Formula & Symmetry & System & Method & Result \\
\hline
A15 V$_{3}$Pt & Pm$\bar{3}$n, no. 223 & - & r2SCAN & crystal density 10.50 g/cm³; energy relative to competing phases -22 meV/atom; E$_{coh}$ per atom 5.39 eV/atom; total DOS at the Fermi energy 1.06 per eV per atom \\
AgCd$_{2}$InS$_{4}$ & I$\bar{4}$2m, no. 121 & - & r2SCAN & formation energy from the elements -0.7 eV/atom \\
TmCd$_{2}$ & P6/mmm, no. 191 & - & r2SCAN & minimum over directions of the r2SCAN phonon-limited resistivity ρ at room temperature 21.78 μΩ·cm \\
MgVO$_{3}$ & Cmcm, no. 63 & - & Boltzmann equation in r2SCAN+U & relative contribution of phonon coherences to the lattice thermal conductivity at 600 K (BTE, r2SCAN+U) 9.48 %; average phonon linewidth-to-frequency ratio at 600 K from the Boltzmann transport equation with r2SCAN+U 3.98 % \\
InGa$_{2}$Sb$_{3}$ & Cc, no. 9 & - & r2SCAN+rVV10 & calculated smallest valence-to-conduction band separation at the same k-point 0.31 eV \\
InTeS & P21/c & - & AMSET without the carriers' screening of phonons (r2SCAN's bands fitted to HSE06's, with spin-orbit coupling) & relative contribution of polar optical phonons to electron scattering in the pure crystal at 900 K 94 %; ratio of the maximum n-type power factor along the best axis to the worst-axis power factor at the same carrier concentration (AMSET, 900 K) 1.9; AMSET-calculated best-axis power factor (PF) at 900 K, maximized over electron concentration 13.2 μW/(cm K²); AMSET n-type conductivity at 900 K for n = 10¹⁹ cm⁻³ 47 S/cm; electron drift mobility μ computed using AMSET at a carrier density of 10¹⁹ cm⁻³ and 900 K 19 cm²/(V s) \\
MgHfN2 & R-3m & - & r2SCAN+rVV10 & bulk modulus B$_{0}$ 200 GPa \\
Sc5As2 & C2/c & (11-1) surface & r2SCAN & specific surface energy 1.2 J m-2 \\
MgCd$_{2}$Se$_{2}$S & Cmc2$_{1}$, no. 36 & - & r2SCAN+rVV10 & formation energy from the elements -1.0 eV/atom \\
ZnGa$_{4}$Sb$_{4}$Te & R3m, no. 160 & carriers: electrons & HSE06 & smallest HSE06 direct gap between the first and second conduction bands near the band edge (up to 5 eV) 0.11 eV \\
NbSbO$_{5}$ & Cc, no. 9 & - & r2SCAN & high-frequency dielectric constant ε$_{∞}$ (r2SCAN) 4.10 \\
Hf3BN2 & Cmcm & - & phonons alone in r2SCAN, at 300 K & r2SCAN electron mean free path at room temperature 6.6 nm \\